Crystal	Symmetry	Case	Theory	Result
TiAs	P213	(001) surface, 12.5 Å film	r²SCAN	mean NN distance 2.559 angstrom; vertical distance between the film's topmost and bottommost nuclei 11.49 angstrom; separation of the closest pair of atoms 2.495 angstrom
CaPdIn₂	-	(001) film, about 8 Å thick, with aluminum in place of the outermost indium	PBEsol	mean NN distance 2.649 angstrom; height difference Δz between the highest and lowest atoms 6.122 angstrom; shortest interatomic distance between a substituted site and the remainder of the film 2.510 angstrom
cotunnite PbCl₂ (100) surface	-	t_film = 7.7 Å	HSE06	mean NN distance 2.736 angstrom; vertical distance between the film's topmost and bottommost nuclei 6.943 angstrom; separation of the closest pair of atoms 2.630 angstrom
AgCu₃ (110) surface	Imma	t_film = 7.9 Å	r²SCAN	mean NN distance 2.499 angstrom; vertical distance between the film's topmost and bottommost nuclei 6.774 angstrom; separation of the closest pair of atoms 2.417 angstrom
AgBiOSe (101) surface	P4/nmm	t_film = 3.7 Å	HSE06	mean NN distance 2.371 angstrom; vertical distance between the film's topmost and bottommost nuclei 1.926 angstrom; separation of the closest pair of atoms 2.070 angstrom
Sc₄IrCu₂In (112̄0) surface	R3̄m	t_film = 9.3 Å	r²SCAN	mean NN distance 2.705 angstrom; vertical distance between the film's topmost and bottommost nuclei 7.462 angstrom; separation of the closest pair of atoms 2.601 angstrom
Hf₂CrRh (110) surface	P4/mmm	t_film = 9.0 Å	r²SCAN	mean NN distance 2.732 angstrom; vertical distance between the film's topmost and bottommost nuclei 6.923 angstrom; separation of the closest pair of atoms 2.681 angstrom
ZrCuGa (010) surface	Pnma	t_film = 4.1 Å	r²SCAN	mean NN distance 2.626 angstrom; vertical distance between the film's topmost and bottommost nuclei 2.504 angstrom; separation of the closest pair of atoms 2.622 angstrom
Sc₂InN (101̄0) surface	P6₃/mmc	t_film = 11.2 Å	r²SCAN	mean NN distance 2.411 angstrom; vertical distance between the film's topmost and bottommost nuclei 10.44 angstrom; separation of the closest pair of atoms 2.095 angstrom
Cu₈Ge (100) surface	I4/mmm	t_film = 3.8 Å	r²SCAN	mean NN distance 2.415 angstrom; vertical distance between the film's topmost and bottommost nuclei 2.375 angstrom; separation of the closest pair of atoms 2.364 angstrom
ordered Sn₀.₅Ge₀.₅Se₂ (101) surface	P4̄2c	t_film = 5.0 Å	HSE06	mean NN distance 2.406 angstrom; vertical distance between the film's topmost and bottommost nuclei 3.023 angstrom; separation of the closest pair of atoms 2.375 angstrom
Au₆Cu₇ (101̄1) surface	R3̄m	t_film = 4.2 Å	r²SCAN	mean NN distance 2.529 angstrom; vertical distance between the film's topmost and bottommost nuclei 3.250 angstrom; separation of the closest pair of atoms 2.424 angstrom